DFT results

Formula, Space group, Case, Theory, Remark, Highest zone-center phonon frequency [cm-1]
ordered K0.5Na0.5Mg0.25Zn0.75P, Fmm2, +1% strain applied along the [100] axis, MACE-MPA-0 (machine-learned potential), without LO-TO splitting, 311